DFT results

| crystal | space group | theory | volume [Å³ per atom] |
|---|---|---|---|
| Ba2TeS | P4/mmm, #123 | DFT-r2SCAN | 39 |
| TaNb5Ru2 | I4/mmm | DFT (LDA) | 16 |
| In2Mg6Ba | P4/mmm, #123 | PBEsol+U | 26 |
| BiNa2CsBr6 | R3, #146 | DFT-r2SCAN | 35 |